DFT results

AlAu5Pd6(001) (space group Immm, orthorhombic), film thickness 6.2 Å / r2SCAN / theoretical energy band gap 0.00 eV
SnNiTiS3 (space group P21/m, monoclinic), two-dimensional structure, number of layers: 1 / LDA / work function φ 4.22 eV
BaCa3Pd (space group I4mm), (100) surface, 5.7 Å film / r²SCAN+SOC (remark: doubtful: it includes the strain energy of another functional's geometry) / surface energy γ 0.44 J m-2
pyrite-type GeN2 (space group Pa-3, cubic) / r²SCAN0 / theoretical widest gap in the density of states around E_F 4.897 eV / theoretical HOMO-LUMO energy gap ΔE_HL 4.897 eV